First-principles data

* Zn segregated to the Σ17 (530)[001] symmetrical tilt grain boundary in body-centered cubic Mo, GB solute coverage = 1.15 atoms nm⁻²: r2SCAN (remark: this method missed its lab check) energy change on moving the solute from its most stable bulk Mo site to the most stable segregation site (negative if bound) -0.55 eV